compound  symmetry  case  theory  interatomic distance of the most elongated Si-O neighbor pair at 33.8% strain in tension [Å]  interatomic distance of the most elongated Si-O neighbor pair at 34.5% strain in tension [Å]  interatomic distance of the most elongated Si-O neighbor pair at 36% strain in tension [Å]
trigonal SiO$_2$  P3$_1$21  α-quartz phase, strained along the (11-20) normal, zero transverse strain  r2SCAN  2.269  2.352  2.506